Computed values

Compound, Functional, Energy from the start [eV]
"Si: silicon with 1 B and 1 Sn added, and 3 Si removed, in charge state −1, structure bf854e", PBEsol, -0.30